According to vdW-DF-cx, Mn2Fe3Pt5 (space group P4/mmm) (remark: not the ground state) has a total magnetic moment per atom of 1.8 μB/atom.
At the r²SCAN level, CrAu$_{3}$ (space group Pm$\bar{3}$m, cubic) (↑↑ spin arrangement) shows a N(E) within ~0.4 eV of E$_{F}$ of 0.359 states/eV per atom, a spin polarization near E$_{F}$ of 7.92 % and a largest single-site spin moment (m$_{max}$) of 3.926 μB.
According to optB88-vdW, Fe3Pt12Al (space group P4/mmm) (remark: not the ground state) has a total magnetic moment per atom of 0.8 μB/atom.
According to r²SCAN, InAlO$_{3}$ (space group Pm$\bar{3}$m, cubic) has an average volume per atom of 10 Å^3/atom.
At the PET-MAD-S 1.6 (machine-learned potential) level, Y$_{6}$ScInN$_{8}$ (space group P2/m, monoclinic) (ε$_{biax}$ = -1.5% in the (100) plane) shows a strain-induced change in total energy of 6.682 meV/atom and an average in-plane normal stress (+ tensile, − compressive) of -5.273 GPa.
According to PBEsol, NbMoAs4 (space group P2/m) (+0.75% shear strain between [010] and [001]) has a computed energy gap of 0.0 eV.
At the HSE06 level, C$_{4}$H$_{7}$BrINTe$_{2}$ (space group Cc, monoclinic) shows a computed energy gap of 2.7 eV.
At the r²SCAN level, BaLa5O8 (space group I-4) (remark: doubtful: the cell is unstable against strain in DFT) shows an elastic modulus C$_{11}$ of 112.9 GPa, an elastic modulus C$_{12}$ of 103.8 GPa, an elastic modulus C$_{13}$ of 83.61 GPa, an elastic modulus C$_{33}$ of 194.4 GPa and an elastic modulus C$_{44}$ of 25.04 GPa.
At the N12 level, YBiCu2Te4 (space group P2/m) shows an average volume per atom of 28 Å^3/atom.
According to r2SCAN+rVV10, Ce$_{2}$HfO$_{6}$ (space group P$\bar{3}$m1, trigonal) has a direction-averaged hole mass m$_{h}$ (harmonic mean) of 1.871 m0.
At the r2SCAN+D3(BJ) level, SiSe$_{2}$ (space group P$\bar{3}$m1, trigonal) shows a bulk elastic modulus of 43 GPa.
At the HSE06 level, PbCdSnS$_{3}$ (space group P3m1, trigonal) shows a computed smallest direct gap of 0.933 eV and a direction-averaged hole mass m$_{h}$ (harmonic mean) of 0.457 m0.
At the GFN1-xTB (tight binding) level, ordered Ge$_{0.875}$Si$_{0.125}$ (space group P$\bar{4}$m2, tetragonal) (ε$_{biax}$ = -2.4% in the (001) plane) shows an average volume per atom of 23 Å^3/atom.
At the LAK level, W2Re3S6Se4 (space group Cm) (at 8 GPa) shows a computed energy gap of 0.0 eV.
According to r²SCAN, Ca4Mn3Zn (space group Pmm2) (at 1.5 GPa) has an average volume per atom of 26 Å^3/atom.
According to PBEsol, Mn$_{3}$Ni$_{5}$ (space group Cmmm, orthorhombic) (-2% [010] uniaxial strain) has a total magnetic moment per atom of 1.6 μB/atom.